Calculated properties

Task: estimate the r2SCAN+rVV10 result for orthorhombic C10H8N2S2 [C222_1].
Answer: S 3p orbital occupancy per atom 3.9 and S 3p-band center vs. VBM (occupied states) -2.85 eV

Q: What does r²SCAN give for orthorhombic InCa2 [Pnma]?
A: The In 5s orbital occupancy per atom is 1.6, the DOS-weighted average of E − EF over occupied In 5s states is -5.15 eV, the In 5p orbital occupancy per atom is 3.5 and the DOS-weighted average of E − EF over occupied In 5p states is -1.01 eV.

Task: estimate the r²SCAN result for orthorhombic Sn4Cu4Tm3 [Immm].
Answer: Sn 5p orbital occupancy per atom 3.2 and DOS-weighted average of E − EF over occupied Sn 5p states -2.94 eV

Q: What does r²SCAN give for B2 PtTi?
A: The Ti 3d orbital occupancy per atom is 2.8, the DOS-weighted average of E − EF over occupied Ti 3d states is -2.65 eV, the Pt 5d orbital occupancy per atom is 8.9 and the DOS-weighted average of E − EF over occupied Pt 5d states is -4.24 eV.

Q: What does r²SCAN give for TiNiIrGa [F-43m]?
A: The Ga 4s orbital occupancy per atom is 1.2, the Ga 4s-band center vs. VBM (occupied states) is -8.07 eV, the Ga 4p orbital occupancy per atom is 2.6 and the Ga 4p-band center vs. VBM (occupied states) is -4.26 eV.

Task: estimate the r2SCAN+U result for CuNiTeO6 [P42nm].
Answer: Te 5p orbital occupancy per atom 1.2, DOS-weighted average of E − EF over occupied Te 5p states -5.97 eV, O 2p orbital occupancy per atom 5.0 and DOS-weighted average of E − EF over occupied O 2p states -3.22 eV

Task: estimate the r2SCAN+rVV10 result for monoclinic Pb3Br5Cl [C2/m].
Answer: Pb 6s orbital occupancy per atom 2.0, Pb 6s-band center vs. VBM (occupied states) -6.47 eV, Pb 6p orbital occupancy per atom 1.3, Br 4p orbital occupancy per atom 5.4, Br 4p-band center vs. VBM (occupied states) -1.66 eV and Cl 3p orbital occupancy per atom 5.5

Task: estimate the r2SCAN+U result for haradaite (VSrSi2O7).
Answer: V 3d orbital occupancy per atom 3.0, V 3d-band center vs. VBM (occupied states) -3.24 eV, Si 3p orbital occupancy per atom 0.9, Si 3p-band center vs. VBM (occupied states) -6.25 eV, O 2p orbital occupancy per atom 5.1 and O 2p-band center vs. VBM (occupied states) -4.21 eV

Task: estimate the r2SCAN+rVV10 result for orthorhombic VAgRb2S4 [Fddd].
Answer: S 3p orbital occupancy per atom 4.8 and S 3p-band center vs. VBM (occupied states) -2.20 eV

Q: What does r²SCAN give for Ti4Zn5Ga [C2/m]?
A: The Ti 3d orbital occupancy per atom is 3.2, the DOS-weighted average of E − EF over occupied Ti 3d states is -1.49 eV, the Zn 3d orbital occupancy per atom is 9.9, the DOS-weighted average of E − EF over occupied Zn 3d states is -7.36 eV, the Ga 4s orbital occupancy per atom is 1.4 and the DOS-weighted average of E − EF over occupied Ga 4s states is -6.81 eV.

Q: What does r2SCAN+rVV10 give for monoclinic U2AgRb3Se6 [C2/m]?
A: The Rb 4p orbital occupancy per atom is 6.0, the DOS-weighted average of E − EF over occupied Rb 4p states is -11.74 eV, the Ag 4d orbital occupancy per atom is 9.9, the DOS-weighted average of E − EF over occupied Ag 4d states is -3.63 eV, the U 6d orbital occupancy per atom is 2.4 and the U 5f orbital occupancy per atom is 2.9.

Task: estimate the r²SCAN result for orthorhombic RhNi14Fe [Amm2].
Answer: Fe 3d orbital occupancy per atom 6.6, DOS-weighted average of E − EF over occupied Fe 3d states -3.61 eV, Ni 3d orbital occupancy per atom 8.8, DOS-weighted average of E − EF over occupied Ni 3d states -2.34 eV, Rh 4d orbital occupancy per atom 8.4 and DOS-weighted average of E − EF over occupied Rh 4d states -3.35 eV

Q: What does r²SCAN give for tetragonal Ni9Mn2Nb [P4/mmm]?
A: The Nb 4d orbital occupancy per atom is 4.4, the DOS-weighted average of E − EF over occupied Nb 4d states is -3.57 eV, the Mn 3d orbital occupancy per atom is 5.7, the DOS-weighted average of E − EF over occupied Mn 3d states is -2.66 eV, the Ni 3d orbital occupancy per atom is 8.8 and the DOS-weighted average of E − EF over occupied Ni 3d states is -2.22 eV.

Task: estimate the r²SCAN result for Ta2Mo3 [R-3m].
Answer: Ta 5d orbital occupancy per atom 3.9, DOS-weighted average of E − EF over occupied Ta 5d states -2.33 eV, Mo 4d orbital occupancy per atom 5.3 and DOS-weighted average of E − EF over occupied Mo 4d states -2.35 eV

Q: What does r2SCAN+rVV10 give for monoclinic C14H12CdN4OS2 [C2/c]?
A: The Cd 4d orbital occupancy per atom is 10, the Cd 4d-band center vs. VBM (occupied states) is -7.56 eV, the C 2p orbital occupancy per atom is 2.7, the C 2p-band center vs. VBM (occupied states) is -5.14 eV, the O 2p orbital occupancy per atom is 4.4 and the O 2p-band center vs. VBM (occupied states) is -5.27 eV.

Task: estimate the r2SCAN+rVV10 result for tetragonal Sr5Ba2Sb3O2 [I4/mmm].
Answer: O 2p orbital occupancy per atom 5.4 and DOS-weighted average of E − EF over occupied O 2p states -4.91 eV

Q: What does r²SCAN give for tetragonal LuLa2Si2 [P4/mbm]?
A: The La 5d orbital occupancy per atom is 2.3, the DOS-weighted average of E − EF over occupied La 5d states is -1.90 eV, the La 4f orbital occupancy per atom is 0.1, the DOS-weighted average of E − EF over occupied La 4f states is -1.48 eV, the Lu 5d orbital occupancy per atom is 1.7 and the DOS-weighted average of E − EF over occupied Lu 5d states is -1.91 eV.

Q: What does r²SCAN give for CsPaMoO6 [Imma]?
A: The Mo 4d orbital occupancy per atom is 3.3, the Mo 4d-band center vs. VBM (occupied states) is -4.28 eV, the O 2p orbital occupancy per atom is 4.7 and the O 2p-band center vs. VBM (occupied states) is -2.16 eV.

Q: What does r²SCAN give for monoclinic HoPmO2Te [P2_1/m]?
A: The Pm 5d orbital occupancy per atom is 1.4, the Pm 5d-band center vs. VBM (occupied states) is -3.85 eV, the Ho 5d orbital occupancy per atom is 1.4, the Ho 5d-band center vs. VBM (occupied states) is -3.89 eV, the O 2p orbital occupancy per atom is 4.9 and the O 2p-band center vs. VBM (occupied states) is -3.94 eV.

Q: What does r²SCAN give for rhombohedral Ta4Ti2Ba7O21 [R-3m]?
A: The O 2p orbital occupancy per atom is 5.1 and the O 2p-band center vs. VBM (occupied states) is -1.95 eV.

Q: What does r²SCAN give for rhombohedral Mn3Cu3Te8 [R-3m]?
A: The Cu 3d orbital occupancy per atom is 9.7, the DOS-weighted average of E − EF over occupied Cu 3d states is -2.90 eV, the Mn 3d orbital occupancy per atom is 5.5, the DOS-weighted average of E − EF over occupied Mn 3d states is -3.45 eV, the Te 5s orbital occupancy per atom is 1.9 and the DOS-weighted average of E − EF over occupied Te 5s states is -11.43 eV.

Task: estimate the r²SCAN result for ScFe2BP [I4mm].
Answer: P 3p orbital occupancy per atom 3.8 and DOS-weighted average of E − EF over occupied P 3p states -5.30 eV

Q: What does r²SCAN give for orthorhombic Ga2Pd2Hf [Pmmn]?
A: The Ga 4p orbital occupancy per atom is 2.2 and the DOS-weighted average of E − EF over occupied Ga 4p states is -3.58 eV.

Task: estimate the r2SCAN+rVV10 result for triclinic C9H9Cl2N3O3S [P-1].
Answer: C 2p orbital occupancy per atom 2.7, C 2p-band center vs. VBM (occupied states) -4.81 eV, H 1s orbital occupancy per atom 0.6, H 1s-band center vs. VBM (occupied states) -6.37 eV, O 2p orbital occupancy per atom 4.9 and O 2p-band center vs. VBM (occupied states) -2.59 eV

Task: estimate the r2SCAN+U result for CuMgAs2O7 [P21/c].
Answer: O 2p orbital occupancy per atom 5.1 and O 2p-band center vs. VBM (occupied states) -2.56 eV

Q: What does r²SCAN give for PdCu2AgAu [C2/m]?
A: The Pd 4d orbital occupancy per atom is 9.5, the DOS-weighted average of E − EF over occupied Pd 4d states is -2.54 eV, the Cu 3d orbital occupancy per atom is 9.8, the DOS-weighted average of E − EF over occupied Cu 3d states is -2.41 eV, the Ag 4d orbital occupancy per atom is 9.8 and the DOS-weighted average of E − EF over occupied Ag 4d states is -4.95 eV.

Task: estimate the r²SCAN result for CsKReF6 [P-31c].
Answer: F 2p orbital occupancy per atom 5.6 and F 2p-band center vs. VBM (occupied states) -5.00 eV

Task: estimate the r²SCAN result for orthorhombic RhLiGeO4 [Imma].
Answer: Rh 4d orbital occupancy per atom 7.3, Rh 4d-band center vs. VBM (occupied states) -1.99 eV, Ge 4s orbital occupancy per atom 0.7, Ge 4s-band center vs. VBM (occupied states) -8.33 eV, Ge 4p orbital occupancy per atom 0.9 and Ge 4p-band center vs. VBM (occupied states) -6.01 eV

Task: estimate the r²SCAN result for cubic InV6Si [Pm-3].
Answer: V 3d orbital occupancy per atom 4.0, DOS-weighted average of E − EF over occupied V 3d states -1.46 eV, In 5s orbital occupancy per atom 1.2, DOS-weighted average of E − EF over occupied In 5s states -6.84 eV, In 5p orbital occupancy per atom 2.8 and DOS-weighted average of E − EF over occupied In 5p states -2.78 eV

Q: What does r²SCAN give for tetragonal Gd2CaS2F4 [I4/mmm]?
A: The F 2p orbital occupancy per atom is 5.7 and the F 2p-band center vs. VBM (occupied states) is -5.40 eV.

Q: What does r2SCAN+U+rVV10 give for monoclinic SnCrMnCl6 [Cc]?
A: The Sn 5p orbital occupancy per atom is 1.3, the Cl 3p orbital occupancy per atom is 5.5 and the Cl 3p-band center vs. VBM (occupied states) is -3.79 eV.

Q: What does r2SCAN+rVV10 give for hexagonal AgCuBa2Sb2 [P-6m2]?
A: The Sb 5s orbital occupancy per atom is 1.7, the Sb 5s-band center vs. VBM (occupied states) is -9.56 eV, the Sb 5p orbital occupancy per atom is 4.6 and the Sb 5p-band center vs. VBM (occupied states) is -2.49 eV.